At the PBEsol on HSE06 geometries level, a hydrogen interstitial paired with silicon-site arsenic in alpha-quartz SiO$_2$ (charge -1, spin 1/2, about C1 symmetry, nucleus: O with 1 Si at 1.60 Å and 1 As at 1.87 Å, 1.87 Å from the atom with the most spin) (remark: this charge is never the stable one) shows an isotropic part of the ¹⁷O hyperfine tensor of 0.93 MHz, an A$_{dip}$(¹⁷O) (A∥ = A$_{iso}$ + 2A_dip) of -5.91 MHz, a C$_Q$(¹⁷O) of -5.97 MHz and a N↑ − N↓ in the atom's Voronoi cell of 0.037 electrons.
According to LAK on r²SCAN geometries, an O atom (bonded to 1 In and 3 Zn at 1.90 to 2.39 Å) in a-InGaZnO$_4$ cooled at a rate of 3 × 10¹² K/s (defect-free, quenched sample 1) (remark: such values missed their lab check; a learned potential made the glass; the sign means little, as η is near 1) has a ¹⁷O C_Q of -3.14 MHz.
At the rev-vdW-DF2 with spin-orbit coupling level, a 5-layer stack of BN in Ab Bc Ca Ac Ca stacking (sites lettered from the bottom, anions in capitals) (remark: not checked against measurements) shows a VBM energy at K with the top-side vacuum level set to zero of -5.758 eV, a fraction of the VBM state localized on layer 1 from the bottom of 100 %, a fraction of the VBM state localized on layer 2 from the bottom of 0.00 %, a fraction of the VBM state localized on layer 3 from the bottom of 0.00 %, a fraction of the VBM state localized on layer 4 from the bottom of 0.00 % and a fraction of the VBM state localized on layer 5 from the bottom of 0.00 %.
According to optB88-vdW//rev-vdW-DF2, MoCp adsorbed on Mo(111) (remark: the same calculation in rev-vdW-DF2 missed its lab check) has a reaction energy of formation from solid molybdenum, gaseous CH$_4$ and gaseous H$_2$ of 3.34 eV.
At the rev-vdW-DF2 level, an ordered monolayer of the phosphonic acid C4H11O3P (R-PO(OH)2 → RPO3H* + H*, R = butyl, H* on a surface anion) on pristine ($\bar{1}$11) facet of monoclinic-phase HfO$_2$ (4.58 molecules per nm², 2 per cell) (remark: this kind of calculation missed its lab check; such changes were mostly too negative; a proton has passed between the heads, so the equation gives their average form) shows a work function change upon coating (vacuum level shift, no band bending) of -1.43 eV.
According to r²SCAN+rVV10//rev-vdW-DF2, *CH$_3$NC(CH$_3$)O → *CH$_3$NC(CH$_2$)O + *H over Ru(10$\bar{1}$1) (remark: the same calculation in rev-vdW-DF2 missed its lab check) has an energy barrier for the surface reaction from the adsorbed initial state of 0.57 eV.